Q: What does harmonic transition-state theory on r²SCAN+rVV10//rev-vdW-DF2 give for CH3CNC(ads) → CH2CNC(ads) + H(ads) on the Ru(0001) surface (remark: the same calculation in rev-vdW-DF2 missed its lab check on barriers)?
A: The base-10 logarithm of the forward reaction rate constant in s⁻¹ at 200 °C is 9.8, the base-10 logarithm of the forward reaction rate constant in s⁻¹ at 300 °C is 10.3, the base-10 logarithm of the forward reaction rate constant in s⁻¹ at 400 °C is 10.7 and the log10 of the reverse rate constant in s⁻¹ at 300 °C, per site at unit coverages is 7.5.

Task: estimate the PBEsol on rescaled r²SCAN geometries result for a freestanding nanowire (growth direction [010], diameter 0.57 nm) of TiSi2 [Fddd] (axes chosen so that a < b < c, 15-atom Ti5Si10 repeat unit, axial transport at 300 K) (remark: not checked against measurements; partly reconstructed from the ideal cut; gapped, so only thermal carriers conduct and the value is very unsure).
Answer: Sharvin conductance 0.0349 G₀, G_ballistic/A 0.0107 ×10¹⁵ S/m², ballistic conductance per area normalized to the bulk value 0.0179 and CRTA conductivity divided by the bulk value at identical τ 0.0045

Task: estimate the r²SCAN+rVV10//rev-vdW-DF2 result for the reaction MoO(acac)2(OH)* → MoO2(acac)2* + H* on Mo(321) (acac: acetylacetonate) (remark: the same calculation in rev-vdW-DF2 missed its lab check).
Answer: forward barrier Ea,fwd, referenced to the adsorbed reactant 0.91 eV

Q: What does one-shot HSE06 on r²SCAN+rVV10 orbitals and geometries give for a free-standing (100) slab of antipolar orthorhombic (Pbca) ZrO2 with 12 cation layers (indices defined for lattice constants 10.1, 5.3, 5.1 Å, nothing adsorbed) (remark: not checked against measurements)?
A: The surface energy (mean of both faces) is 1.75 J m⁻², the ΔE vs. bulk monoclinic (P21/c) is 298.4 meV per cation and the energy of the parent bulk crystal relative to the bulk monoclinic (P21/c) phase is 54.5 meV per cation.

Q: What does LAK on r²SCAN geometries give for an O atom (bonded to 1 In, 1 Ga and 2 Zn; 3.13 Å from the defect) at an O vacancy (charge +2; the missing O was bonded to 3 In and 1 Zn; nearest metals In at 2.2 Å, In at 2.4 Å, In at 2.8 Å, In at 3.3 Å and Zn at 3.5 Å) in low-density amorphous InGaZnO4 (5.53 g/cm³) (remark: such values missed their lab check; a learned potential made the glass; includes a lasting rearrangement of the glass)?
A: The nuclear quadrupole coupling constant C_Q of ¹⁷O is 3.95 MHz.

Q: What does rev-vdW-DF2//r²SCAN+rVV10 give for Mo(CO)6 adsorbed on a full inhibitor layer of acetic acid (bound by AcOH + NH2* → C2H3O2* + NH3; 4.3 per nm²), less one molecule per cell, on amorphous Si3N4 with 4.3 NH2 and 4.3 NH per nm² (1.16 nm² cell) (remark: not checked against measurements; one patch of a glass that a learned potential made; the slab has a lower form)?
A: The adsorption energy for molecular (undissociated) adsorption, negative if favorable is -0.46 eV.

Task: estimate the rev-vdW-DF2 result for the reaction CHCHCHCCHCO* + O* → CCHCHCCHCO* + OH* on Ir(111).
Answer: C-H bond length in the transition state (breaking bond) 1.38 angstrom, H-O separation at the saddle point for the nascent bond 1.30 angstrom, TS imaginary mode frequency with a frozen slab (absolute value) 1647 cm⁻¹, net atomic Bader charges summed over the adsorbate in the transition state -1.28 e and ZPE correction to the forward barrier -0.17 eV

Task: estimate the DFT (LDA) result for rock salt Al0.83Sc0.17N with Ga on 33.3% of the cation sites (stress-free, one quasi-random Al24Ga16Sc8N48 cell).
Answer: lattice parameter a 4.152 angstrom

Task: estimate the DFT-r2SCAN result for a Ga atom (bonded to 5 O; 3.78 Å from the defect) at interstitial H (charge -1; as a hydroxyl; nearest metals Ga at 2.4 Å, Ga at 2.5 Å, In at 2.6 Å, Ga at 2.7 Å and In at 2.9 Å) in a-InGaZnO (In:Ga:Zn = 1:4:1) (remark: such values missed their lab check; a learned potential made the glass; metals trap two of the electrons, and in HSE06 such forms are almost never as stable as charge +1; includes a lasting rearrangement of the glass).
Answer: ⁷¹Ga C_Q 18.5 MHz and quadrupole asymmetry parameter η 0.72

Q: What does DD-r²SCAN give for the point defect Se_O in baddeleyite-type HfO2 (at the O site with 3 Hf neighbors (average distance 2.08 Å), spin moment 0 μB in the +6 charge state and 1 μB in the +5 charge state, with the +5 charge state in a metastable structure) (remark: it has rearranged away from the named sites; one charge is never the lowest (negative U); an unsure charge correction; the host also self-traps holes; such values missed their lab check)?
A: The vertical photoionisation energy for hole release from charge state +6 is 3.76 eV.

Task: estimate the DFT-HSE06 result for Pt on Si's site in diamond cubic Si [Fd-3m] (charge +1, spin 1/2, about C3v symmetry, nucleus: Si with 3 Si at 2.35 to 2.38 Å and 1 Pt at 2.36 Å, 3.93 Å from the atom with the most spin, mean of 3 alike) (remark: rough, as it's sensitive to the k-mesh; the isotropic part lacks core polarization).
Answer: isotropic part of the ²⁹Si hyperfine tensor -3.74 MHz and axial component b of the ²⁹Si hyperfine tensor (A∥ = a + 2b) -4.33 MHz

Q: What does r²SCAN on r²SCAN+rVV10 geometries give for a free-standing (001) slab of monoclinic (P21/c) Hf0.5Zr0.5O2 with 6 cation layers (alternating Hf and Zr planes, +3% biaxial strain, clean surfaces) (remark: not checked against measurements)?
A: The surface energy (mean of both faces, relative to the equally strained crystal) is 1.68 J m⁻², the formation energy from unstrained monoclinic (P21/c) bulk is 563.8 meV per cation, the ΔE_bulk of the parent crystal at the same strain vs. the strain-free m-phase (P21/c) is 70.8 meV per cation and the absolute electrostatic potential energy difference between the vacuum regions on either side of the slab is 0.02 eV.

Task: estimate the transition-state theory on r²SCAN+rVV10 (no better than guessing on published processes) result for the initial uptake of HfCl4 after the inhibitor 1,2,4-triazole (100 Pa; a full layer wherever it stays) on bare W(110) as against amorphous SiO2 with 4.1 × 10¹⁴ OH/cm² (precursor gas at 10 Pa) (remark: this method missed its lab check on sticking probabilities; first steps on ideal surfaces, not a film's selectivity; one patch of a glass that a learned potential made; the limits are for a further step that takes 1 s or no time; the slab has a lower form; this approach missed its lab check on selectivity; uptake on W(110) may be too high).
Answer: lower bound on log10 of the ratio of uptake rates, W(110) to SiO2, at 350 °C -1.7 and upper bound for the uptake rate on W(110) relative to that on SiO2, as log10, at 350 °C 0.0

Q: What does r²SCAN+rVV10 give for the reaction Cl(g) → Cl(surface) on initially bare Cu(111), after adsorbing 6.1 Cl per nm² (0.66 nm² cell) (remark: this method missed its lab check)?
A: The mean energy change of the reaction on going from zero to this coverage is -3.65 eV.

Task: estimate the ωB97X-D3(BJ) result for gaseous GeH2Et2⁺ (doublet, cation of: diethylgermane).
Answer: lowest Hirshfeld spin population on one ethyl ligand 0.06 and highest Hirshfeld spin population on one ethyl ligand 0.69

Q: What does r²SCAN+rVV10 give for ZrO2:Ce (Pca2₁, Ce on 6.25% of cation sites) (epitaxially strained to the (001) plane of the polar phase at -3% biaxial strain, in its own lowest-energy orientation, single Zr30Ce2O64 SQS) (remark: not checked against measurements)?
A: The film energy relative to the polar orthorhombic phase (Pca2_1) film is -62.3 meV per formula unit.

Task: estimate the DFT-PBEsol result for anti-site disordering in Al2Cu [I4/mcm] (chemical long-range order 0.74 on a scale from 0 for random to 1 for ordered).
Answer: density 4.43 g/cm^3 and volume change relative to the perfect crystal with the same number of lattice sites (uncertainty at least 0.5 percentage points) 1.3 %

Task: estimate the PBE0-D3(BJ)//ωB97X-D3(BJ) result for gaseous ZrMeCl2 (name: dichloro(methyl)zirconium) (remark: not checked against measurements; a ground state's spin is unsure).
Answer: AEA 0.99 eV and E(neutral) − E(anion) at the anion's equilibrium geometry 1.07 eV

Task: estimate the RPBE on rescaled r²SCAN geometries result for F trapped at a vacancy in Rh [Fm-3m] (F next to 9 Rh, including the vacancy's formation, F taken from HF with release of H2) (remark: not checked against measurements).
Answer: solution energy E_sol excluding zero-point energy 4.03 eV and impurity solution energy after r2SCAN zero-point correction 3.95 eV

Task: estimate the harmonic transition-state theory on r²SCAN+rVV10//rev-vdW-DF2 result for dissociation of adsorbed SiClI3 into SiI3* and Cl* on Si-terminated TaSi2(10-12) (remark: the same calculation in rev-vdW-DF2 missed its lab check on barriers; the path may rise further; only an estimate, as no saddle converged; further bonds break past the saddle).
Answer: base-10 logarithm of the forward reaction rate constant in s⁻¹ at 200 °C 9.5, base-10 logarithm of the forward reaction rate constant in s⁻¹ at 300 °C 10.0, base-10 logarithm of the forward reaction rate constant in s⁻¹ at 400 °C 10.4, log10 of the reverse rate constant in s⁻¹ at 300 °C, per site at unit coverages -2.5 and log10 of the reaction probability per gas-surface collision at 300 °C -1.6

Task: estimate the DFT-r2SCAN result for a Zn atom (bonded to 3 O; to 4 O without the defect; 1.77 Å from the defect) at an O vacancy (charge 0; the missing O was bonded to 2 In, 1 Ga and 1 Zn; nearest metals Zn at 1.8 Å, In at 1.8 Å, Ga at 2.3 Å, In at 2.6 Å and Zn at 3.3 Å) in a-InGaZnO (In:Ga:Zn = 1:3:6) (remark: not checked against measurements; a learned potential made the glass; it may ionize in a larger cell; with the core hole its sign may differ).
Answer: initial-state ΔBE(Zn 1s) vs. the Zn mean in the defect-free film 0.40 eV and initial-state Zn 1s core-level shift (CLS) from the same atom's binding energy in the pristine structure 0.70 eV

Task: estimate the DD-r²SCAN + one-dimensional multiphonon theory with HSE06 coupling result for the point defect Mn_Ge in diamond-cubic Ge (total magnetization (μB): 4 for q = -1, 5 for q = -2) (remark: other routes probably dominate; such values missed their lab check badly, and real capture can be far faster).
Answer: electron capture cross section by direct multiphonon emission at room temperature for the defect in charge state -1 6.8e-21 cm²

Q: What does ωB97M-V//ωB97X-D3(BJ) give for the reaction XeF2(g) → XeF(g) + F(g) (remark: not checked against measurements)?
A: The BDE(0 K) is 2.22 eV.

Q: What does DFT-PBEsol give for rutile TiO2 with 2 Al for Ti and 1 O vacancy in 8 formula units (lowest arrangement found, (110) film clamped to the lattice of MoO2, space group P1, the ideal rutile cell's axes a ≤ b, single domain at 0 K and fixed strain) (remark: the same calculation in r2SCAN+rVV10 missed its lab check; the field probably drives it into or near another form; the cell is polar, so this may be a frozen ferroelectric's response; r2SCAN+rVV10 missed a lab check of how strain shifts anatase's soft mode; undoped rutile TiO2 comes out much too soft)?
A: The through-thickness polarization induced by a 1 MV/cm field (polarity with the stronger response) is 13.40 μC cm⁻² and the volumetric energy storage density (ESD) at 1 MV/cm across the film thickness in the softer bias polarity is 7.91 J/cm³.